Computed values

Crystal & Space group & Method & Transverse speed of sound in a polycrystal [km/s] & Elastic Debye temperature [K] \\
\hline
KTlInTaSe4 & I222 & N12 & 1.176 & 124.5 \\